Computed values

Calculations on the reaction CO* → C* + O* on Si-terminated CoSi2(111) precovered with 3.6 CO per nm² (1.12 nm² cell) with r2SCAN+rVV10//rev-vdW-DF2 (remark: the same calculation in rev-vdW-DF2 missed its lab check on clean surfaces' barriers) yield a reaction barrier measured from the adsorbed reactant of 2.48 eV, an Ea of the reverse step, with the products adsorbed apart as the reference of 0.82 eV, a transition-state energy referenced to the vapour-phase reactant of 1.41 eV and a transition-state destabilisation relative to the clean surface, both energies referenced to the gas (positive = less stable) of 0.89 eV.